SCAN run on ZrHfSi2O8 (I-4m2), antimony atom occupying a silicon lattice site (SbSi) (site 2 of 2), 25% Sb doping (remark: doubtful) finished: computed largest E_g near the Fermi energy = 1.754 eV
PBEsol run on GeSiN2O (Cm), neutral O vacancy (next to 2 Si), 30-atom cell, from the pure elements finished: energy of formation = 5.7 eV
LDA run on ZnHgCdS3 (P3m1) (remark: doubtful: it includes the strain energy of another functional's geometry) finished: enthalpy of formation = -0.6 eV per atom
PBEsol run on Sn2Co2Th (P4/nmm) finished: enthalpy of formation = -0.4 eV per atom
PBE+rVV10L run on SrBaO2 (P4/mmm), (110) slab, film 13.6 angstroms in thickness (remark: doubtful: it includes the strain energy of another functional's geometry) finished: surface formation energy = 0.5 J m⁻²
PBE run on AuMg3 (P6_3/mmc), cadmium atom occupying a magnesium lattice site (CdMg) (11-fold site), biaxial ε_∥ = -0.8% on (0001), doping level 1/24 finished: length of lattice vector a = 4.669 Å, c = 8.587 Å, mean dopant–neighbour distance over the 11 closest atoms = 2.970 Å, relative change in volume per atom = 0.140 %
WC run on rock-salt strontium monotelluride (Fm-3m), (110) slab, film 4.8 angstroms in thickness finished: surface formation energy = 0.6 J m⁻²
PBEsol run on FeCo (P-6m2), (11-20) slab, film 7.5 angstroms in thickness (remark: not the ground state) finished: net magnetic moment μ = 2.3 Bohr magnetons per atom